Calculated properties

Q: What does DFT-r2SCAN give for Sc3ZrCu2 [P4mm]?
A: The main component Vzz of the EFG tensor at Zr is 0.35 ×10²¹ V/m², the ηQ(Zr) is 0.00, the Zr NQCC (absolute value) is 1.51 MHz and the highest Zr NQR frequency is 0.452 MHz.

Q: What does DFT-r2SCAN give for Zr2Ge [I4/mmm]?
A: The main component Vzz of the EFG tensor at Ge is -1.73 ×10²¹ V/m², the ηQ(Ge) is 0.00, the Ge NQCC (absolute value) is 8.19 MHz and the highest Ge NQR frequency is 1.37 MHz.

Task: estimate the DFT-r2SCAN result for Mg2Pd5As2 [P4/mmm].
Answer: main component Vzz of the EFG tensor at As 8.85 ×10²¹ V/m², ηQ(As) 0.00, As NQCC (absolute value) 66.5 MHz and highest As NQR frequency 33.3 MHz

Task: estimate the r²SCAN+U result for Sr2ZrMoO6 [P21/c].
Answer: main component Vzz of the EFG tensor at Sr -3.75 ×10²¹ V/m², ηQ(Sr) 0.66, Sr NQCC (absolute value) 27.6 MHz, highest Sr NQR frequency 4.44 MHz, main component Vzz of the EFG tensor at Zr -5.32 ×10²¹ V/m² and ηQ(Zr) 0.46

Q: What does DFT-r2SCAN give for YIrIn2 [Cmcm]?
A: The main component Vzz of the EFG tensor at Y is 10.6 ×10²¹ V/m², the ηQ(Y) is 0.86, the main component Vzz of the EFG tensor at In is 9.40 ×10²¹ V/m², the ηQ(In) is 0.37, the In NQCC (absolute value) is 176 MHz and the highest In NQR frequency is 28.9 MHz.

Task: estimate the DFT-r2SCAN result for InGaS2 [I4/mcm].
Answer: main component Vzz of the EFG tensor at In -27.7 ×10²¹ V/m², ηQ(In) 0.00, In NQCC (absolute value) 517 MHz, highest In NQR frequency 86.1 MHz, main component Vzz of the EFG tensor at Ga -1.65 ×10²¹ V/m² and ηQ(Ga) 0.00

Q: What does DFT-r2SCAN give for Ba2CuZn2 [C2/m]?
A: The main component Vzz of the EFG tensor at Cu is 4.55 ×10²¹ V/m², the ηQ(Cu) is 0.14, the Cu NQCC (absolute value) is 24.2 MHz and the highest Cu NQR frequency is 12.2 MHz.

Task: estimate the DFT-r2SCAN result for ZrRu6Ga5 [Cmmm].
Answer: main component Vzz of the EFG tensor at Zr -0.50 ×10²¹ V/m², ηQ(Zr) 0.44, Zr NQCC (absolute value) 2.14 MHz and highest Zr NQR frequency 0.621 MHz

Task: estimate the DFT-r2SCAN result for Ti2RhAu [P4/mmm].
Answer: main component Vzz of the EFG tensor at Ti 0.48 ×10²¹ V/m², ηQ(Ti) 0.23, Ti NQCC (absolute value) 2.84 MHz, highest Ti NQR frequency 0.606 MHz, main component Vzz of the EFG tensor at Rh -0.94 ×10²¹ V/m² and ηQ(Rh) 0.00

Task: estimate the DFT-r2SCAN result for K2PbBe2F8 [R-3m].
Answer: main component Vzz of the EFG tensor at Be -0.072 ×10²¹ V/m², ηQ(Be) 0.00, Be NQCC (absolute value) 0.091 MHz and highest Be NQR frequency 0.046 MHz

Q: What does r²SCAN+rVV10 give for Cs2GeBr2Cl4 [I4/mmm]?
A: The main component Vzz of the EFG tensor at Cl is 19.9 ×10²¹ V/m², the ηQ(Cl) is 0.03, the Cl NQCC (absolute value) is 39.3 MHz and the highest Cl NQR frequency is 19.6 MHz.

Q: What does r²SCAN+rVV10 give for TlCdGeBr5 [C2/c]?
A: The main component Vzz of the EFG tensor at Tl is 12.5 ×10²¹ V/m², the ηQ(Tl) is 0.17, the main component Vzz of the EFG tensor at Cd is -4.63 ×10²¹ V/m², the ηQ(Cd) is 0.25, the main component Vzz of the EFG tensor at Ge is -4.71 ×10²¹ V/m² and the ηQ(Ge) is 0.13.